Calculated properties

Within DFT-r2SCAN, interstitial Bi in amorphous TiN (relaxed from the largest voids, mean over sites) (remark: a learned potential made the glass) is found to have a net Bader charge on Bi at the saddle point of the lowest-barrier jump of -0.72 e, a volume enclosed by the zero-flux surfaces around Bi at the lowest-barrier hop's saddle point of 29.6 Å³, a magnetic moment of Bi at the saddle point of the lowest-barrier hop of 0 μB and a distance from Bi to its nearest atom at the easiest hop's saddle of 2.61 Å.

Within DFT-r2SCAN, a pair made of a H interstitial and Zr on the Hf site in hafnium(IV) oxide in Pca2₁ (charge -1, C1 symmetry, local vibrational mode: the 2nd highest of 3) is found to have a mode kinetic energy fraction on the defect H of 0.97.